We ran r2SCAN+rVV10 on Sr2LaUS6 in P21/c and found that its average volume per atom is 26.9 A^3/atom.